Simulation summary

a-InGaZnO4 at a low density of 5.53 g/cm³, O atom (bonded to 2 Ga and 1 Zn at 1.84 to 2.02 Å), melt-quench model no. 7, without defects
functional: r2SCAN with semicore states
remark: such values missed their lab check; a learned potential made the glass
¹⁷O quadrupole coupling constant (C_Q): 4.08 MHz